Simulation summary

AlRuAs [P4/nmm, tetragonal] by HSE06 → formation energy -0.53 eV per atom
Sc3YO6 [P3m1, trigonal] by PBEsol → average volume per atom 11.4 Å³/atom